{"formula": "In2Se3", "sg": "No. 164", "case": "p-type transport", "xc": "r2SCAN + SOC", "remark": "The undoped crystal's own electrons and holes change the coefficient by 10 μV/K or more up to 10¹⁸ per cm³ at 300 K, up to 10²⁰ at 600 K and up to 10²⁰ at 900 K, and the second set's often at heavier doping and lower temperature too. Those values, of which some even have their sign reversed, hang on the gap, and on giving electrons and holes the same relaxation time. r2SCAN usually makes a gap too narrow. HSE06 gives these bands a gap of 0.60 eV", "Seebeck coefficient at 900 K (doping 1e+18 per cm³) [μV/K]": -88, "Seebeck coefficient at 900 K (doping 1e+19 per cm³) [μV/K]": -66, "Seebeck coefficient at 900 K (doping 1e+20 per cm³) [μV/K]": 167, "Seebeck coefficient at 900 K (doping 1e+21 per cm³) [μV/K]": 201}
{"formula": "Ba3In2WO9", "sg": "P-3m1", "case": "holes", "xc": "r2SCAN + SOC", "Seebeck coefficient at 900 K (doping 1e+18 per cm³) [μV/K]": 830, "Seebeck coefficient at 900 K (doping 1e+19 per cm³) [μV/K]": 632, "Seebeck coefficient at 900 K (doping 1e+20 per cm³) [μV/K]": 433, "Seebeck coefficient at 900 K (doping 1e+21 per cm³) [μV/K]": 234}
{"formula": "IrSiTe", "sg": "No. 14", "case": "conduction-band electrons", "xc": "HSE06 + SOC", "Seebeck coefficient at 900 K (doping 1e+18 per cm³) [μV/K]": -776, "Seebeck coefficient at 900 K (doping 1e+19 per cm³) [μV/K]": -580, "Seebeck coefficient at 900 K (doping 1e+20 per cm³) [μV/K]": -382, "Seebeck coefficient at 900 K (doping 1e+21 per cm³) [μV/K]": -190}
{"formula": "Na2O", "sg": "No. 225", "case": "p-type transport", "xc": "HSE06 + SOC", "remark": "The holes are so heavy that they may hop rather than move in bands, which the calculation assumes", "Seebeck coefficient at 900 K (doping 1e+18 per cm³) [μV/K]": 995, "Seebeck coefficient at 900 K (doping 1e+19 per cm³) [μV/K]": 797, "Seebeck coefficient at 900 K (doping 1e+20 per cm³) [μV/K]": 598, "Seebeck coefficient at 900 K (doping 1e+21 per cm³) [μV/K]": 400}